DFT results

In$_{4}$Al$_{2}$NAs$_{5}$ (P3m1), -1% biaxial strain in the (0001) plane
functional: PET-OMat-S (machine-learned potential)
mean atomic volume: 24.7 Å3/atom